formula  symmetry  method  lowest optical phonon at the zone centre (negative if imaginary) [cm⁻¹]
In3AlSbN3  Pmm2, #25  HSE06 hybrid DFT  72.01